Simulation summary

When Cs$_{3}$MnF$_{5}$ in #140 is calculated with r2SCAN+U, the electron density of states mass is 0.53 m_e, the effective density of conduction states at 300 K is 9.7e+18 per cm³, the distance to the next conduction band of its spin is 1.22 eV, the hole density of states mass is 34 m_e, the effective density of valence states at 300 K is 5e+21 per cm³ and the distance to the next valence band of its spin is 0.00 eV.
We ran DFT-r2SCAN on CsHSi2O5 in Pnma and found that its electron density of states mass is 0.50 m_e, its effective density of conduction states at 300 K is 8.9e+18 per cm³, its distance to the next conduction band is 0.95 eV, its hole mass is 7.9 m_e, its hole density of states mass is 11 m_e and its effective density of valence states at 300 K is 9.6e+20 per cm³.
When LiNd$_{2}$HO$_{3}$ in #71 is calculated with DFT-r2SCAN, the electron density of states mass is 0.86 m_e, the effective density of conduction states at 300 K is 2e+19 per cm³, the distance to the next conduction band is 0.84 eV, the hole mass is 0.94 m_e, the hole density of states mass is 2.5 m_e and the effective density of valence states at 300 K is 9.8e+19 per cm³.
We ran r2SCAN+U on Sr$_{3}$TiVO$_{7}$ in #107 and found that its electron density of states mass is 4.3 m_e, its effective density of conduction states at 300 K is 2.3e+20 per cm³, its distance to the next conduction band of its spin is 0.00 eV, its hole mass is 2.6 m_e, its hole density of states mass is 3.8 m_e and its effective density of valence states at 300 K is 1.9e+20 per cm³.
When CsV3O6(TeO3)2 in P63 is calculated with DFT-r2SCAN, the electron density of states mass is 25 m_e, the effective density of conduction states at 300 K is 3.1e+21 per cm³, the distance to the next conduction band is 0.00 eV, the hole mass is 5.5 m_e, the hole density of states mass is 16 m_e and the effective density of valence states at 300 K is 1.6e+21 per cm³.
We ran DFT-r2SCAN on CuRuTaO$_{6}$ in #102 and found that its electron density of states mass is 11 m_e, its effective density of conduction states at 300 K is 9.8e+20 per cm³, its distance to the next conduction band of its spin is 0.00 eV, its hole mass is 1.5 m_e, its hole density of states mass is 3.7 m_e and its effective density of valence states at 300 K is 1.8e+20 per cm³.
When perovskite MnTiO$_{3}$ is calculated with r2SCAN+U, the electron density of states mass is 1.7 m_e, the effective density of conduction states at 300 K is 5.8e+19 per cm³, the distance to the next conduction band of its spin is 0.02 eV, the hole mass is 4.7 m_e, the hole density of states mass is 10 m_e and the effective density of valence states at 300 K is 8.5e+20 per cm³.
When K$_{4}$RhIr$_{3}$S$_{8}$ in #166 is calculated with DFT-r2SCAN, the electron density of states mass is 1.4 m_e, the effective density of conduction states at 300 K is 4.1e+19 per cm³, the distance to the next conduction band is 0.37 eV, the hole mass is 1.2 m_e, the hole density of states mass is 4.8 m_e and the effective density of valence states at 300 K is 2.7e+20 per cm³.
We ran r2SCAN+rVV10 on Ca4CdSe5 in R-3m and found that its electron density of states mass is 1.2 m_e, its effective density of conduction states at 300 K is 3.5e+19 per cm³, its distance to the next conduction band is 0.33 eV, its hole mass is 0.76 m_e, its hole density of states mass is 1.8 m_e and its effective density of valence states at 300 K is 6.3e+19 per cm³.
We ran DFT-r2SCAN on Nd6WO12 in R-3 and found that its electron density of states mass is 14 m_e, its effective density of conduction states at 300 K is 1.3e+21 per cm³, its distance to the next conduction band is 0.05 eV, its hole mass is 3.6 m_e, its hole density of states mass is 11 m_e and its effective density of valence states at 300 K is 9.1e+20 per cm³.
We ran DFT-r2SCAN on BaReO$_{4}$Cl in #31 and found that its electron density of states mass is 19 m_e, its effective density of conduction states at 300 K is 2.1e+21 per cm³, its distance to the next conduction band is 0.00 eV, its hole mass is 2.5 m_e, its hole density of states mass is 3.4 m_e and its effective density of valence states at 300 K is 1.6e+20 per cm³.
We ran DFT-r2SCAN on NaHfO(PO$_{4}$) in #15 and found that its electron density of states mass is 1.2 m_e, its effective density of conduction states at 300 K is 3.3e+19 per cm³, its distance to the next conduction band is 0.25 eV, its hole mass is 0.93 m_e, its hole density of states mass is 9.0 m_e and its effective density of valence states at 300 K is 6.8e+20 per cm³.
When Fr2NpI6 in Fm-3m is calculated with r2SCAN+rVV10, the electron density of states mass is 8.5 m_e, the effective density of conduction states at 300 K is 6.2e+20 per cm³, the distance to the next conduction band of its spin is 0.00 eV, the hole mass is 4.2 m_e, the hole density of states mass is 7.5 m_e and the effective density of valence states at 300 K is 5.2e+20 per cm³.
We ran r2SCAN+rVV10 on BaLaBi$_{2}$S$_{6}$ in #14 and found that its electron density of states mass is 2.5 m_e, its effective density of conduction states at 300 K is 1e+20 per cm³, its distance to the next conduction band is 0.00 eV, its hole mass is 1.2 m_e, its hole density of states mass is 2.4 m_e and its effective density of valence states at 300 K is 9.1e+19 per cm³.
When ZnNi$_{2}$AsO$_{6}$ in #1 is calculated with r2SCAN+U, the electron density of states mass is 10 m_e, the effective density of conduction states at 300 K is 8e+20 per cm³, the distance to the next conduction band of its spin is 1.77 eV, the hole mass is 6.6 m_e, the hole density of states mass is 9.0 m_e and the effective density of valence states at 300 K is 6.8e+20 per cm³.
We ran r2SCAN+rVV10 on PbLu$_{2}$Te$_{4}$ in #10 and found that its electron density of states mass is 1.3 m_e, its effective density of conduction states at 300 K is 3.6e+19 per cm³, its distance to the next conduction band is 0.11 eV, its hole mass is 0.45 m_e, its hole density of states mass is 1.0 m_e and its effective density of valence states at 300 K is 2.7e+19 per cm³.